DFT results

Formula	System	Method	Remark	Result
polar o-HfO2 with 6.25% of the cations replaced by Nd and 1.56% of the O sites left vacant as compensation	film orientation (111), +2% biaxial strain, Hf30Nd2O63 simulation cell, one quasi-random structure	r2SCAN+rVV10	-	density 10.022 g/cm³; effective polar phonon frequency 271 cm-1
tetragonal P42/nmc HfO2 with Al substituting 12.5% of the cation sites and charge-compensating vacancies on 3.12% of the O sites	Hf28Al4O62 SQS supercell, one configuration, matched to the polar phase's (111) plane at -2% biaxial strain, own lowest-energy orientation	r2SCAN+rVV10	the tetragonal cell is distorted, and is tetragonal only on average	density 9.773 g/cm³; effective polar phonon frequency 284 cm-1
P42/nmc HfO2 containing 12.5 cation% Y, 6.25 cation% Si and compensating vacancies on 3.12% of O sites	relaxed lattice parameters and positions (zero stress), one Hf26Y4Si2O62 SQS, no configurational averaging	r2SCAN+rVV10	the tetragonal cell is distorted, and is tetragonal only on average	density 9.420 g/cm³
amorphous W64B20N16	without spin	DFT-r2SCAN	not checked against measurements; a learned potential made the glass	density 16.06 g/cm³; density of states at the Fermi level 0.43 states/(eV atom)